Formula	Case	Functional	Remark	Result
underdense amorphous InGaZnO<sub>4</sub> of density 5.53 g/cm³	H atom (neighbours Ga at 1.54 Å (which has 3 O); nearest O at 2.76 and 2.80 Å) at an O vacancy holding one H (charge 0; as H on metal; the missing O was bonded to 3 In and 1 Ga; nearest metals Ga at 1.9 Å, In at 2.6 Å, In at 2.6 Å, In at 3.2 Å and Ga at 3.2 Å)	LAK on r²SCAN geometries	a learned potential made the glass; this form is never the stable one in HSE06	net s spin on the atom (in its PAW sphere) 0.006 electrons
a-InGaZnO (In:Ga:Zn = 1:3:2)	O atom (neighbours Ga at 1.81 Å (which has 4 O), Ga at 1.82 Å (3 O), Zn at 1.99 Å (5 O); 2.82 Å from the defect) at an O vacancy (charge +1; the missing O was bonded to 2 Ga and 1 Zn; nearest metals Ga at 1.8 Å, Ga at 1.9 Å, Zn at 2.7 Å, Ga at 3.5 Å and Zn at 3.6 Å)	r2SCAN	a learned potential made the glass; this form is never the stable one in HSE06	net s spin on the atom (in its PAW sphere) 0.004 electrons; net p spin on the atom (in its PAW sphere) 0.064 electrons
Ga-Zn-O in the amorphous phase (Ga:Zn at. ratio 5:1)	Ga atom (neighbours O at 1.81, 1.84 and 1.86 Å; nearest metal Ga at 2.84 Å; 1.73 Å from the defect) with the most spin in its sphere at an O vacancy (charge +1; the missing O was bonded to 3 Ga; nearest metals Ga at 1.7 Å, Ga at 1.7 Å, Ga at 1.9 Å, Ga at 3.2 Å and Zn at 3.3 Å)	HSE06 on r²SCAN geometries	a learned potential made the glass; this form is never the stable one in HSE06	net s spin on the atom (in its PAW sphere) 0.090 electrons; net p spin on the atom (in its PAW sphere) 0.100 electrons; net d spin on the atom (in its PAW sphere) 0.011 electrons
In-Zn-O in the amorphous phase (In:Zn at. ratio 1:1)	In atom (neighbours O at 2.04, 2.13, 2.16, 2.25 and 2.33 Å; nearest metal Zn at 3.01 Å; 5.35 Å from the defect) at an O vacancy (charge +1; the missing O was bonded to 2 In and 1 Zn; nearest metals In at 2.0 Å, Zn at 2.1 Å, In at 2.3 Å, In at 3.1 Å and Zn at 3.8 Å)	HSE06 on r²SCAN geometries	a learned potential made the glass; it may ionize in a larger cell; this form is never the stable one in HSE06	net s spin on the atom (in its PAW sphere) 0.002 electrons; net p spin on the atom (in its PAW sphere) 0.001 electrons; net d spin on the atom (in its PAW sphere) 0.000 electrons